We ran r²SCAN on V-substituted beta-Ga$_{2}$O$_{3}$ (C2/m, Ga-site fraction 1.67%, dopant concentration 6.3×10²⁰ cm⁻³) (neutral dopant in a periodic supercell, site coordinated by 6 O, undoped r2SCAN lattice parameters, without SOC) (remark: not checked against measurements) and found that its calculated mean E − E$_{VBM}$ of the lowest majority-spin V d level in the gap is 2.01 eV, its calculated bottom of the lowest majority-spin V d level in the gap (above the valence band edge) is 2.01 eV, its calculated top of the lowest V d in-gap level, majority spin, above the VBM is 2.01 eV, its filling of the lowest majority-spin V d level in the gap is 100 % and its share on V of the lowest majority-spin V d level in the gap is 87 %.